Computed values

Task: estimate the r2SCAN+D3(BJ) result for B2 MgLi (Pm-3m).
Answer: density of states within about 0.2 eV of the Fermi level 0.381 states/eV per atom, mean Fermi velocity 9.977 10⁵ m/s, shear modulus (Hill average) 18.87 GPa, Young's modulus (Hill average) 46.17 GPa, elastic constant C11 39.31 GPa and elastic constant C12 22.08 GPa

Q: What does optB88-vdW give for Al2In2N3Sb (P3m1) (ε_biax = -1% in the (0001) plane)?
A: The density of states within about 0.2 eV of the Fermi level is 0.134 states/eV per atom.

Q: What does DFT (PBE) give for Sn3ZnS4 (R-3m)?
A: The density of states within about 0.2 eV of the Fermi level is 0.035 states/eV per atom.

Task: estimate the DFT (PBEsol) result for ordered AuIn0.5Ga0.5O2 (C2/m).
Answer: density of states within about 0.2 eV of the Fermi level 0.144 states/eV per atom

Q: What does DFT (PBEsol) give for ordered PbGe0.5Si0.5 (C222)?
A: The density of states within about 0.2 eV of the Fermi level is 0.484 states/eV per atom and the mean Fermi velocity is 10.50 10⁵ m/s.

Task: estimate the DFT (PBEsol) result for ordered Ga0.5In0.5As0.5Sb0.5 (C2/m).
Answer: density of states within about 0.2 eV of the Fermi level 0.378 states/eV per atom and mean Fermi velocity 10.39 10⁵ m/s

Task: estimate the DFT (PBE) result for NiPtSi2 (Pmn2_1) (-1.5% strain applied along the [010] axis).
Answer: density of states within about 0.2 eV of the Fermi level 0.277 states/eV per atom, energy relative to the unstrained cell 1.950 meV/atom and uniaxial stress, positive in tension -2.748 GPa

Task: estimate the PBE+D3(BJ) result for VReS4 (P-6m2).
Answer: density of states within about 0.2 eV of the Fermi level 0.895 states/eV per atom